DFT results

formula  system  functional  remark  result
tetragonal (P42/nmc) HfO2 with Gd on 3.12% of the cation sites and Nb on 3.12% of the cation sites  stress-free, one quasi-random Hf30GdNbO64 cell  r2SCAN+rVV10  -  mass per unit volume 10.369 g/cm3; effective polar phonon frequency ω_eff 154 cm^-1
solid-phase Mo(C6H6)(CO)3  molecular solid, P21/m, 2 f.u. per primitive cell  rev-vdW-DF2  -  volumetric mass density 1.958 g/cm3; unit-cell length along the unique axis 10.974 Å; lowest Γ-point optical phonon wavenumber 26 cm^-1
Sc-doped m-HfO2 (P21/c), 12.5 cat% Sc, with 3.12% compensating O vacancies  unstressed, disorder represented by a single Hf28Sc4O62 quasirandom cell  r2SCAN+rVV10  -  mass per unit volume 9.341 g/cm3; effective polar phonon frequency ω_eff 348 cm^-1
wurtzite GaN doped with 16.7% Sc on the cation sites  (0001) film, +2% biaxial strain, one Ga40Sc8N48 SQS  r2SCAN+rVV10  -  mass per unit volume 5.479 g/cm3; ω_eff,⊥ of the polar phonons (⊥ c) 521 cm^-1; effective frequency of polar phonons polarized along c 473 cm^-1
titanium-doped Hf0.5Zr0.5O2, monoclinic P21/c polymorph, 6.25% cation-site doping  lattice-matched to the polar phase's (111) plane under +1% biaxial strain, own minimum-energy orientation, cation disorder from a single Hf15Zr15Ti2O64 SQS  r2SCAN+rVV10  -  mass per unit volume 8.172 g/cm3; effective polar phonon frequency ω_eff 335 cm^-1
vacancy-compensated Sr-doped Pca2₁ HfO2, Sr on 3.12% of cation sites and vacancies on 1.56% of O sites  (111) film, +2% biaxial strain, one Hf31SrO63 SQS  r2SCAN+rVV10  -  mass per unit volume 10.079 g/cm3; effective polar phonon frequency ω_eff 283 cm^-1
La-doped m-ZrO2 (P21/c), 6.25 cat% La, with 1.56% compensating O vacancies  lattice-matched to the polar phase's (111) plane under 0% biaxial strain, own minimum-energy orientation, cation disorder from a single Zr30La2O63 SQS  r2SCAN+rVV10  the monoclinic phase is strongly distorted  mass per unit volume 6.193 g/cm3; effective polar phonon frequency ω_eff 323 cm^-1
vacancy-compensated Fe-doped Pca2₁ Hf0.5Zr0.5O2, Fe on 6.25% of cation sites and vacancies on 1.56% of O sites  unstressed, disorder represented by a single Hf15Zr15Fe2O63 quasirandom cell  r2SCAN+rVV10  -  mass per unit volume 8.025 g/cm3; effective polar phonon frequency ω_eff 299 cm^-1